DFT results

At the DFT (r2SCAN) level, the (10-1) surface of Ag8CuMg15Ga7SnS32 in P1 shows a surface energy of 0.58 J/m². At the DFT (r2SCAN) level, trigonal RbAlGeO4(11-20) in #159 shows a surface energy of 1.31 J/m². At the DFT (r2SCAN) level, tetragonal Ti2Fe2Os2AlSb(211) in #115 (spin polarisation off) (remark: may be polar) shows a surface energy of 2.81 J/m². According to DFT (r2SCAN), cubic Pb2RhTaO6(210) in #225 has a surface energy of 1.18 J/m². According to DFT (r2SCAN), monoclinic RbGa4O(OH)3F8(111) in #8 has a surface energy of 0.50 J/m². According to DFT (r2SCAN), monoclinic CuMnS2(110) in #8 has a surface energy of 0.62 J/m². According to r2SCAN+rVV10, tetragonal PbCdBr4(105) in #88 (remark: perhaps lowered by a distortion) has a surface energy of 0.31 J/m². At the DFT (r2SCAN) level, the (113) surface of ScPt2In2 in Pmmn shows a surface energy of 1.16 J/m². At the DFT (r2SCAN) level, the (0001) surface of Cs3Bi2Cu3O6 in R-3m (remark: may be polar) shows a surface energy of 0.33 J/m². According to DFT (PBEsol), L10 NbIr(201) has a surface energy of 2.93 J/m². At the DFT (r2SCAN) level, the (012) facet of Y-123 (yttrium barium cuprate) shows a surface energy of 1.00 J/m². At the DFT (r2SCAN) level, monoclinic Ca2Ta2C3(001) in #12 shows a surface energy of 0.93 J/m². According to r2SCAN+rVV10, monoclinic Cd14SnTe16(001) in #8 (remark: may be polar) has a surface energy of 0.44 J/m². According to DFT (PBEsol), tetragonal BaLaPd4GeSi3(001) in #129 has a surface energy of 0.85 J/m². According to r2SCAN+rVV10, hexagonal Mg4Zn2As2Te3(21-30) in #194 has a surface energy of 0.68 J/m². According to DFT (r2SCAN), rhombohedral Sc2Fe3Co(01-15) in #166 has a surface energy of 2.16 J/m². At the DFT (r2SCAN) level, rhombohedral RbYTeSe(10-14) in #160 shows a surface energy of 0.30 J/m². At the DFT (r2SCAN) level, the (111) surface of Re3B4 in Cmcm shows a surface energy of 3.12 J/m². At the r2SCAN+rVV10 level, orthorhombic GeP2N4(011) in #33 shows a surface energy of 1.37 J/m². At the r2SCAN+rVV10 level, orthorhombic caesium nitrate(110) in #62 shows a surface energy of 0.27 J/m². According to DFT (r2SCAN), tetragonal Sr2ZrGeO6(100) in #87 has a surface energy of 1.33 J/m². At the r2SCAN+rVV10 level, tetragonal NaAgF4(100) in #140 shows a surface energy of 0.42 J/m². At the r2SCAN+rVV10 level, hexagonal dithallium oxide(0001) in #194 shows a surface energy of 0.19 J/m². According to r2SCAN+rVV10, the (110) surface of K2In2GeSe6 in Cc has a surface energy of 0.31 J/m².